Computed values

Crystal; Symmetry; Method; Volume [Å³ per atom]
Al2Sc; P6/mmm; PET-OMAD-S (machine-learned potential); 17.9